{"compound": "beta-Si3N4", "space_group": "P63/m", "system": "interstitial Ta", "method": "r²SCAN with HSE06 band edges", "remark": "a lower state may be missing; such peaks were too low in GaN", "luminescence band maximum for radiative capture of a hole by the defect with charge +1 [eV]": 2.48}
{"compound": "low-density a-InGaZnO4 model with ρ = 5.53 g·cm⁻³", "system": "Ga atom (bonded to 4 O at 1.85 to 1.89 Å), pristine, quenched model 2", "method": "r2SCAN", "remark": "such values missed their lab check; a learned potential made the glass", "nuclear quadrupole coupling constant C_Q of ⁷¹Ga [MHz]": -10.7, "asymmetry parameter of the nuclear quadrupole interaction": 0.27}
{"compound": "organosilicate glass (SiCOH) with two methyl groups to three Si (modelled as Si27C18O45H54)", "system": "one H2O molecule, at one cell's lowest site, centred 2.23 Å from the nearest atom of the undisturbed glass, closest contact H to O 1.88 Å", "method": "r²SCAN on r²SCAN+rVV10 geometries", "remark": "not checked against measurements; the glass is a bond-switching model", "solution energy E_sol (gas-phase reference, negative = bound) [eV]": -0.33}
{"compound": "a-Al2O3 on a-InGaZnO4", "system": "In atom (bonded to 6 O at 2.09 to 2.37 Å; 4.6 Å into the amorphous InGaZnO4 from the interface) in a stack", "method": "PBEsol ΔSCF on HSE06 geometries", "remark": "atoms' shifts narrowly missed their lab check; one small model of the interface", "In 3d core-electron binding energy shift (ΔCEBE), with the a-InGaZnO4 interior average set to zero [eV]": 0.17, "initial-state In 3d core-level shift with respect to the average line position inside the a-InGaZnO4 [eV]": 0.22, "final-state screening component of the In 3d XPS shift from the mean line in the bulk-like region of the amorphous InGaZnO4 [eV]": -0.05}
{"compound": "the reaction SiN(CH3)2* → N(CH3)2* + Si* on Mo(111)", "method": "rev-vdW-DF2", "r(N···Si) of the scissile bond in the transition structure [Å]": 2.45, "ν_imag of the transition state (magnitude, slab frozen) [1/cm]": 214, "net Bader charge on the adsorbate in the activated complex [e]": -0.68, "ZPE(TS) − ZPE(reactant state) [eV]": -0.05}
{"compound": "pristine MgO(100)", "system": "N atom (bonded to 2 C and Hf) of intact adsorbed Hf(NMe2)4, 0.71 nm⁻² coverage", "method": "r²SCAN ΔSCF on r²SCAN+rVV10 geometries", "remark": "not checked against measurements", "N 1s core-electron binding energy shift (ΔCEBE) relative to N coordinated by 2 C and one Hf in the free TDMAH molecule [eV]": -1.03, "N 1s binding-energy shift excluding final-state relaxation (reference: N bonded to 2 C and Hf in the gas-phase Hf(NMe2)4 precursor) [eV]": -0.29, "electronic relaxation contribution to the nitrogen 1s core-electron binding energy shift relative to N bound to 2 C and Hf in gas-phase Hf[N(CH3)2]4 [eV]": -0.74}
{"compound": "tantalum nitride", "space_group": "P-6m2", "system": "diffusion of interstitial B, at the rate-limiting saddle point for three-dimensional migration, B adjacent to 1 N and 2 Ta, while at equilibrium B replaces one N and pushes it off its site", "method": "r2SCAN", "Bader charge on B [e]": 0.40, "volume of the B atom's Bader basin [Å³]": 5.3}
{"compound": "interstitial hydrogen in amorphous indium gallium oxide (In:Ga = 1:1)", "system": "site-averaged value", "method": "DD-PBE0", "remark": "a learned potential made the glass; not checked against measurements; only 9 of 32 sites gave a value; in r2SCAN it would probably ionise first at some sites; a larger cell would probably lower r2SCAN's barrier at some sites", "lowest E_b, metal-bound H → OH, single hop, charge -1 [eV]": 1.19}